Simulation summary

We ran DD-r2SCAN + one-dimensional multiphonon theory with HSE06 coupling on an interstitial iron atom in alpha-Al2O3 (R-3c) (net spin 1 μB at charge -1 and 2 μB at charge -2) (remark: one charge is never the lowest (negative U); the spin is unsure; a lower electronic state was found; the carrier changes its orbital on the way; one vibration describes it poorly; from an extrapolated curve; such values missed their lab check badly, and real capture can be far faster) and found that its direct MPE electron capture cross section at room temperature (initial charge -1) is 4.6e-17 cm².
We ran CCSD(T)//ωB97X-D3(BJ) on the gas-phase oxidative addition Cu(acac) + H2O → CuH(acac)(OH) (acac: acetylacetonate) (remark: the same calculation in ωB97M-V missed its lab check on activation energies; its basis overbinds saddles with such heavy atoms, so the barrier is probably too low) and found that its ΔH‡ (298 K, singlet path, vs. separated reactants) is 73.1 kJ mol⁻¹.
When the reaction 19/13 ZrAl3(s) + ZrCpCl3(g) → 11/13 Al4C3(s) + 32/13 ZrC(s) + 1/2 [AlCl3]2(g) + 5/2 H2(g) is calculated with RPBE//rev-vdW-DF2 (remark: this method missed its lab check, putting depositions too far uphill), the electronic reaction energy ΔEr is 0.05 eV, the Gibbs reaction energy at 200 °C, all gases at 1 bar each is -1.42 eV, the Gibbs reaction energy at 300 °C, all gases at 1 bar each is -1.58 eV and the Gibbs reaction energy at 400 °C, all gases at 1 bar each is -1.76 eV.
We ran harmonic transition-state theory on optB88-vdW//rev-vdW-DF2 on the reaction MoO2Br2* + Al* → MoO2Br* + AlBr* on Mo(110) precovered with 14.3 Al per nm² (1.12 nm² cell) (remark: the same calculation in rev-vdW-DF2 missed its lab check on clean surfaces' barriers; an adsorbed state may be short-lived; it may split as it lands; may be too fast, as any rise to the separated fragments isn't counted) and found that its log10 of the forward reaction rate per site in s⁻¹ at unit coverages and 200 °C is 8.2, its log10 of the forward reaction rate per site in s⁻¹ at unit coverages and 300 °C is 9.0 and its log10 of the forward reaction rate per site in s⁻¹ at unit coverages and 400 °C is 9.6.
When the tantalum-barium pair (Ta_Hf–Ba_Hf) in baddeleyite-type HfO2 (charge 0, spin 1/2, about C1 symmetry, nucleus: O with 2 Hf at 2.00 to 2.06 Å, 1 O at 2.04 Å and 1 Ba at 2.45 Å, 2.04 Å from the atom with the most spin) is calculated with r2SCAN on HSE06 geometries (remark: this charge is never the stable one), the nuclear quadrupole coupling constant of ¹⁷O is -5.93 MHz and the integrated spin magnetization in the atom's Voronoi volume is 0.419 electrons.
We ran HSE06 on r2SCAN+rVV10 geometries on Se-doped wurtzite Zn0.67Mg0.33O (8.33% anion substitution) (stress-free, one quasi-random Zn32Mg16O44Se4 cell, lowest unconstrained path found for polarization reversal in 48 formula units) and found that its theoretical VBM–CBM gap (at the transition state) is 2.80 eV.
We ran ωB97M-V//ωB97X-D3(BJ) on the protonolysis reaction NbI5 + (CH3)2NNH2 → Nb(CH3N(CH3)NH)I4 + HI in the gas phase and found that its Eckart tunnelling correction κ for the highest-energy TS at 100 °C is 1, its Eckart tunnelling correction κ for the highest-energy TS at 200 °C is 1, its Eckart tunnelling correction κ for the highest-energy TS at 300 °C is 1 and its Eckart tunnelling correction κ for the highest-energy TS at 400 °C is 1.
When InGaZnO4:Y (R3m, 11.1% substitution on the Ga site, [Y] = 1.4×10²¹ cm⁻³) (crystal with Ga and Zn in separate layers, periodic array of neutral dopants, at the undoped r2SCAN lattice, no spin-orbit coupling) is calculated with HSE06 on r2SCAN geometries (remark: this method missed its lab check), the theoretical energy gap change due to doping, between the band edges of host character is 0.104 eV.
We ran DFT (r2SCAN) on a Zn atom (bonded to 4 O; 3.26 Å from the defect) at an O vacancy with one H 2.4 Å away (charge -1; as H on metal; the missing O was bonded to 1 Ga and 2 Zn; the metals nearest to the vacant site are Ga at 1.4 Å, Zn at 1.6 Å, Zn at 1.7 Å, Ga at 3.3 Å and Ga at 3.4 Å) in amorphous ternary oxide containing gallium and zinc in a mole ratio of 1 to 1 (remark: not checked against measurements; a learned potential made the glass; metals trap two of the electrons; without the cell's charged background, about 0.2 eV higher per unit of positive charge; with the core hole its sign may differ) and found that its Zn 1s BE shift (initial state only) vs. mean Zn BE of the defect-free film is 0.05 eV and its initial-state Zn 1s core-level binding energy shift relative to the same atom in the defect-free structure is 0.01 eV.
We ran PBEsol on r2SCAN geometries on an Mg atom inserted into amorphous TiN (relaxed from the largest voids, mean over sites) (remark: not checked against measurements; a learned potential made the glass; an estimate, as the glass settled further at some sites) and found that its formation energy in the Mg-rich limit (bulk Mg reference) is -0.08 eV.
We ran DFT-PBEsol on the band of the Mo-Cl stretch of Cl bonded to Mo (mixed with the Mo-O stretch of OH bonded to Mo and Si; 2 modes per cell) at the reacting site before the step O-H* + O-MoCl4* → (O)2MoCl3* + HCl (earlier: MoCl5 binds at O-H and loses Cl as HCl) on amorphous SiO2 with 4.1 OH per nm² (1.5 nm² cell) (remark: not checked against measurements; one small patch, and a learned potential made the glass; less sure, as it couples to atoms that were held) and found that its IR intensity per cell with the field normal to the surface is 50 km/mol.
We ran r2SCAN+rVV10//rev-vdW-DF2 on O3(ads) → O2(ads) + O(ads) on Ru(10-15) with 2.2 nm⁻² of preadsorbed trimethylenemethane (1.35 nm² cell, tmm: trimethylenemethane) (remark: the same calculation in rev-vdW-DF2 missed its lab check on clean surfaces' barriers; the layer has a lower arrangement that the search missed; the layer rearranges into a higher form than its reference, and a lower one may exist; the search may have missed a lower arrangement of the layer; the barrier may be far too high, as the top wasn't joined to the reactant; any barrier to entering the layer is left out; no saddle, as the path falls straight to the products; further bonds break past the saddle) and found that its barrier along the proposed path, relative to the gas-phase reactant is -4.01 eV.
When an O vacancy holding one H in amorphous In-Mg oxide (In:Mg = 5:1) (mean over sites) is calculated with HISS (remark: a learned potential made the glass; not checked against measurements), the ΔE per H for filling the vacancy from H2(g), q = 0 (empty) → +1 (filled), EF = E_CBM (negative = favorable) is -0.53 eV and the ΔE per H for filling the vacancy from H2(g), q = +2 (empty) → +1 (filled), EF = E_CBM (negative = favorable) is -0.38 eV.
We ran HSE06 on r2SCAN geometries on BAs (F-43m) with Mg replacing 1.56% of the B atoms (5.7×10²⁰ cm⁻³) (periodic array of neutral dopants, at the undoped r2SCAN lattice, no spin-orbit coupling) (remark: not checked against measurements) and found that its dopant-induced energy shift of the lowest-lying state split from the valence-band edge is -0.518 eV, its spectral weight of the lowest sublevel of the split valence band edge is 22 %, its doping shift ΔEv of the second-lowest-energy component of the split VB edge is 0.217 eV and its spectral weight in the next-to-lowest level arising from valence band edge splitting is 76 %.
When the band of the O-H stretch of hydrogen-bonded OH bonded to Hf and Si (the higher in wavenumber of 2 such; one mode per cell) at the reacting site after the step O-H* + Hf(NMe2)4 → O-Hf(NMe2)3* + HNMe2 on 4H-SiC(0001) surface with each topmost Si atom terminated by one OH group (1.0 nm² cell) is calculated with rev-vdW-DF2 (remark: an idealized termination; the product may have lower forms), the mean internuclear distance r of the bonds taking part in the stretch is 0.989 Å.
We ran PBEsol on HSE06 geometries on the hydrogen-gallium pair (H_i–Ga_Mg) in MgO (charge +1, spin 1/2, about C4v symmetry, nucleus: Mg with 6 O at 2.08 to 2.12 Å, 4.46 Å from the atom with the most spin, mean of 4 alike) (remark: this charge is never the stable one; the isotropic part lacks core polarization) and found that its ²⁵Mg isotropic hyperfine coupling constant is -4.67 MHz and its axial component b of the ²⁵Mg hyperfine tensor (A∥ = A_iso + 2b) is -0.28 MHz.